DFT results

## BaSr4O5 (C2/m)
r2SCAN results
crystal density: 5.24 g/cm³
energy above the convex hull of competing phases: 17 meV/atom
cohesion energy: 5.26 eV atom⁻¹

## orthorhombic AgCd₂InS₄ (Pmn2₁, #31)
r2SCAN results
crystal density: 4.78 g/cm³
energy above the convex hull of competing phases: 1 meV/atom
cohesion energy: 3.09 eV atom⁻¹

## GaAlSb2 (R3m)
r2SCAN+rVV10 results
crystal density: 4.89 g/cm³
energy above the convex hull of competing phases: 3 meV/atom
cohesion energy: 3.30 eV atom⁻¹

## B11 TiAu (P4/nmm, #129)
PBEsol results
crystal density: 12.37 g/cm³
energy above the convex hull of competing phases: -10 meV/atom
DOS at EF: 0.51 per eV per atom

## LaScGe (I4/mmm)
r2SCAN results
crystal density: 5.44 g/cm³
energy above the convex hull of competing phases: -39 meV/atom
DOS at EF: 0.50 per eV per atom

## LiCu24Al7 (Imm2)
r2SCAN results
crystal density: 7.44 g/cm³
energy above the convex hull of competing phases: 1 meV/atom
cohesion energy: 3.94 eV atom⁻¹
DOS at EF: 0.28 per eV per atom

## ZnMnSn2O6 (R3)
r2SCAN results
crystal density: 6.43 g/cm³
energy above the convex hull of competing phases: 49 meV/atom
cohesion energy: 4.62 eV atom⁻¹

## orthorhombic CoPdSi (Pnma, #62)
r2SCAN results
crystal density: 8.65 g/cm³
energy above the convex hull of competing phases: 56 meV/atom
cohesion energy: 4.94 eV atom⁻¹
DOS at EF: 0.40 per eV per atom